First-principles data

r2SCAN+rVV10 gives a surface Al atom (bonded to 9 Al, and to Al of the adsorbate; level with the adsorbate-free surface's top heavy atom; one of 3 alike) beside the adsorbed product of the step AlMe2* → AlMe* + Me* (earlier: AlMe3 monomer dissociates at its bond to Me) on bare (111)-oriented aluminum surface (areal coverage of 0.91 per square nanometer) (remark: the product may have lower forms) a minimum bond distance r_min(Al–Al) of 2.76 Å, a maximum Al–Al bond length of 2.99 Å and an Al–Al_ads bond length of 2.61 Å.